W-Ru-Co compound W$_{2}$Ru$_{5}$Co (Amm2), neutral point defect V$_\text{Co}$, pure-element reservoirs, 32-atom supercell
functional: r²SCAN
defect formation enthalpy ΔH$_{f}$: 2.33 eV

zirconium titanium silicide ZrTiSi, slab cut parallel to the (001) plane, ≈7-Å-thick layer with the outermost Zr substituted by Hf, indices in the ordered crystal's lattice basis
functional: HSE
vacuum work function: 3.28 eV

rubidium potassium platinum telluride RbKPtTe$_{2}$ (Imm2)
functional: optB86b-vdW
calculated band gap: 0.82 eV

Y-Zn-Al compound YZn$_{2}$Al$_{2}$ (I4/mmm), point defect Ga$_\text{Al}$, on 1 of 10 sublattice sites
functional: GGA-PBEsol
electronic density of states near the Fermi level (within about 0.4 eV): 0.274 states/eV per atom

ordered In$_{0.5}$Ga$_{0.25}$Al$_{0.25}$As (R3m), point defect Si$_\text{Al}$, on 1 of 4 sublattice sites
functional: GGA-PBEsol
remark: doubtful
energy of substitution: 1.40 eV

ordered Cd$_{0.75}$Zn$_{0.25}$S (P3m1), point defect Ga$_\text{Zn}$ (site 1 of 2), on 1 of 6 sublattice sites
functional: GGA-PBEsol
energy of substitution: 1.09 eV

calcium scandium hafnium nitride CaScHf$_{2}$N$_{4}$ (Imma), neutral point defect V$_\text{N}$ (next to 2 Ca, 3 Hf and 1 Sc), 32-atom supercell
functional: HSE12s
electronic density of states near the Fermi level (within about 0.4 eV): 0.166 states/eV per atom

hafnium iridium silicide Hf$_{2}$IrSi$_{2}$ (Immm), (100) surface, t$_{film}$ = 7.5 Å
functional: TM
vacuum work function: 4.39 eV